Simulation summary

Te2O3F2 (P-1), oxygen-site vacancy (VO), 2i site at (0.39, 0.15, 0.07); r2SCAN+rVV10 with HSE06 band edges (remark: further charges may be stable); E_ZPL (hole capture, initial charge -2) 2.92 eV; structural relaxation energy after a defect of charge -2 captures a hole 1.09 eV; average phonon energy for hole capture in charge state -2 42 meV; lower-bound estimate of the Huang–Rhys parameter S for hole trapping in charge state -2 26.0; classical NMP hole-capture barrier (initial charge state -2) 0.77 eV; peak photon energy emitted if hole capture by the -2 charge state is radiative 1.83 eV
Pb2CdO2Cl2 (C2/m), (001) surface, ending in Cl over Pb, from the bulk band edges; HSE06 hybrid DFT; ionisation energy 6.31 eV